First-principles data

We ran optB88-vdW//rev-vdW-DF2 on the SiI3CH3/TiSi2(021) adsorption system (C49 phase, Si outermost layer, axes ordered a < c < b) (remark: the same calculation in rev-vdW-DF2 missed its lab check on binding energies) and found that its harmonic ΔG_ads at 200 °C, 10 Pa is 0.68 eV, its harmonic ΔG_ads at 300 °C, 10 Pa is 0.95 eV and its harmonic ΔG_ads at 400 °C, 10 Pa is 1.21 eV.
When stepped Ir(211) with one Ir atom at a depth of 2.2 Å replaced by Co is calculated with r2SCAN+rVV10 on rescaled rev-vdW-DF2 geometries (remark: the same calculation in rev-vdW-DF2 missed its lab check on pure metals), the E_sub (Co replacing Ir, vs. solid Ir and FM solid Co) is -0.23 eV and the energy of segregation from the corresponding site 4.6 Å deep to this site (negative if favorable) is -0.37 eV.
When monolayer PtS2 on a polar monolayer of CuInP2S6 (√3×√3 on 1×1 cells, rotated by 30°, the polar layer strained to fit, the polar layer's dipole away from PtS2, which lies on its side without the Cu) is calculated with r2SCAN+rVV10 (remark: not checked against measurements), the valence band maximum relative to the vacuum above (at 0.53 of the way from Γ to M in the supercell's folded zone) is -6.562 eV, the fraction of the VBM state localized on layer 1 from the bottom is 12 %, the fraction of the VBM state localized on layer 2 from the bottom is 88 %, the conduction band edge position at the folded-zone centre, referred to the vacuum above the upper surface is -4.628 eV, the contribution of layer 1 from the bottom to the conduction band minimum is 99 % and the contribution of layer 2 from the bottom to the conduction band minimum is 1 %.
When a C atom (bonded to 3 H and N; one of 6 alike) of intact adsorbed ZrCp(NMe2)3 on a-Si3N4 with 4.3 NH2/nm² and 4.3 NH/nm² (coverage 0.86 × 10¹⁴ cm⁻²) is calculated with HSE06 ΔSCF on r2SCAN+rVV10 geometries (remark: its lab check passed, but had no case like this; one small patch, and a learned potential made the glass; the surface is metastable, as it has a lower form; partly dissociated, with a bond stretched by over 18%; a bond of the surface opens), the C 1s core-level binding energy (CLBE, from the surface's pre-adsorption vacuum level, aligned to one measured peak) is 290.24 eV.
We ran r2SCAN on an O atom (bonded to 1 Ga and 2 Zn; 3.24 Å from the defect) at interstitial H (charge +1; as a hydroxyl; nearest metals In at 2.5 Å, Ga at 2.6 Å, Ga at 2.7 Å, Zn at 2.7 Å and In at 3.0 Å) in glassy InGaZnO4 (remark: not checked against measurements; a learned potential made the glass; without the cell's charged background, about 0.2 eV higher per unit of positive charge; with the core hole its sign may differ) and found that its initial-state O 1s core-level binding energy shift relative to the O average in the defect-free film is -0.10 eV and its O 1s binding energy shift in the initial-state approximation, relative to the same atom without the defect is 0.08 eV.
When SiCl4 adsorbed on bare amorphous Al2O3 (coverage 0.90 per nm², reacted: split into SiCl2 (on O) and 2 × Cl (on Al), 2 Si-Cl bonds opened) is calculated with RPBE-D3//r2SCAN+rVV10 (remark: not checked against measurements; one small patch, and a learned potential made the glass; other products may be lower), the ΔE_ads, reactive, from the gas phase (exothermic < 0) is -2.52 eV.
We ran PBEsol on Pb-doped brookite TiO2 (1 Pb on Ti sites and 1 oxygen vacancy per 16 f.u.) (most stable of the configurations tested, unstressed) (remark: the same calculation in r2SCAN+rVV10 missed its lab check; the rutile cell is partly reconstructed; the rutile cell can't hold a distortion that may lower it; the brookite cell is partly reconstructed; these methods wrongly put other TiO2 phases below rutile; the brookite cell's phonons weren't tested) and found that its energy relative to rutile is -62.6 meV per formula unit.
When the Σ59 (3 3 10)[1-10] symmetric tilt grain boundary in bcc W is calculated with r2SCAN (remark: not checked against measurements), the W_sep is 5.27 J m⁻².
When an In atom (bonded to 6 O; to 5 O without the defect; 2.34 Å from the defect) at interstitial H (charge -1; as a hydroxyl; nearest metals In at 2.3 Å, Zn at 2.4 Å, In at 2.5 Å, Zn at 2.5 Å and In at 2.7 Å) in In-Ga-Zn oxide (amorphous, 4:1:1 metal atomic ratio) is calculated with r2SCAN (remark: not checked against measurements; a learned potential made the glass; it may ionize in a larger cell; metals trap two of the electrons, and in HSE06 such forms are almost never as stable as charge +1; without the cell's charged background, about 0.2 eV higher per unit of positive charge; with the core hole its sign may differ), the initial-state In 1s core-level binding energy shift relative to the In average in the defect-free film is -0.18 eV and the In 1s binding energy shift in the initial-state approximation, relative to the same atom without the defect is -0.05 eV.
When the reaction Al(N(CH3)2)3* → Al(N(CH3)2)2* + N(CH3)2* on Al/Rh-terminated RhAl(110) precovered with 12.4 F per nm² (1.77 nm² cell) is calculated with harmonic transition-state theory on RPBE//rev-vdW-DF2 (remark: the layer has a lower arrangement that the search missed; the surface itself rearranges; the layer rearranges into a lower form than its reference; may include a further rebuilding of the surface; may be too fast, as any rise to the separated fragments isn't counted), the log10(reaction probability per collision from the gas) at 300 °C, site blocking by the layer ignored is -7.6.
When a-In-Ga-O (In:Ga = 1:5) containing an F_i defect (fluoride site at q = -1, F–In bond lengths 2.15 and 2.30 Å, Fermi level at the CBM, referenced to ½F2) is calculated with r2SCAN (remark: a learned potential made the glass; not checked against measurements; one site in one model), the defect formation energy E^f[X^q] for q = -1 is -2.96 eV.
When aqueous Si–F bond cleavage in Si(OH)3-F by H2O with the assistance of HF (3 additional explicit water molecules, 1 M etchant, associative mechanism) is calculated with ωB97M-V/C-PCM//B3LYP-D4 (remark: this method missed its lab check), the relative Gibbs energy of the pre-reactive complex (25 °C, separated reactants as zero) is 21.0 kJ/mol, the ΔG‡(TS1) relative to separated reactants (Si–O formation + 3 H transfers, 25 °C) is 70.0 kJ/mol, the Gibbs energy of the addition intermediate at 25 °C measured from the isolated reactants is 58.6 kJ/mol, the ΔG_TS2 (Si-F breaking + H transfer, T = 25 °C, relative to the free reactants) is 85.2 kJ/mol and the relative free energy of the product complex (PC) at 25 °C, with the sum of the isolated reactants set to zero is 41.8 kJ/mol.